Q: What does r2SCAN+D3(BJ)-ATM give for MgRb2I2Cl2 in I4/mmm, No. 139 (remark: doubtful: the cell and its end members may not have kept one structure)?
A: The enthalpy of mixing ΔH_mix from the I4/mmm end members Rb2MgI4 and Rb2MgCl4 is 90.10 meV atom⁻¹.

Q: What does r2SCAN+D3(BJ)-ATM give for Rb2MgI3Cl in Immm (remark: doubtful: the cell and its end members may not have kept one structure)?
A: The enthalpy of mixing ΔH_mix from the I4/mmm end members Rb2MgI4 and Rb2MgCl4 is -17.37 meV atom⁻¹.